First-principles data

SiF2(CH3)2* dissociation to SiF(CH3)2* + F* at the (110) surface of tungsten was studied in optB88-vdW//rev-vdW-DF2 (remark: not checked against measurements), where its Δ_rE for separately adsorbed species equals -0.36 eV. Within LAK ΔSCF on r2SCAN geometries, an added N atom (bonded to 1 Al at 1.87 Å and 3 Mo at 2.01 to 2.11 Å; 1.3 Å outside the electrode's outer plane) at interstitial N (1.3 Å outside the electrode's outer plane) in a stack of Mo(110)/amorphous Al2O3/Mo(110) with an excess of 6.2 O atoms nm⁻² (remark: atoms' shifts narrowly missed their lab check; one small model of the interface; the stack has a lower, rebuilt form; includes a wider rearrangement of the stack; the oxide's binding energies are probably too high) is found to have a N 1s XPS peak position in binding energy (E_F = 0, calibrated to one measured peak) of 396.30 eV. Within PBEsol + Boltzmann transport with a constant mean free path, Ti2ZrO (space group Cmmm) (structure optimized with r2SCAN, axes chosen so that b > a > c) (remark: the same calculation in r2SCAN missed its lab check; the mean Hall coefficient's sign depends on the scattering that is assumed) is found to have an ordinary R_H at 295 K (H ∥ a, low-field limit, negative if electron-like) of 0.384 ×10⁻¹⁰ m³/C, a low-field Hall coefficient R_0 for H ∥ b at T = 295 K of 1.31 ×10⁻¹⁰ m³/C, an ordinary weak-field Hall coefficient at 295 K with the field along the c axis (negative for electron-like carriers) of -2.33 ×10⁻¹⁰ m³/C and an ordinary ⟨R_H⟩ (295 K, B → 0, orientation average) of -0.210 ×10⁻¹⁰ m³/C. the isolated neutral Zn–Os diatomic system (classical trajectories on the repulsive branch of the lowest potential curve found, Zn impinging on stationary Os, laboratory impact energy) was studied in scalar-relativistic r2SCAN (remark: not checked against measurements), where its elastic stopping cross section at 134 eV equals 225 eV Å², its elastic stopping cross section at 403 eV equals 434 eV Å², its elastic stopping cross section at 1344 eV equals 833 eV Å² and its elastic stopping cross section at 4031 eV equals 1420 eV Å².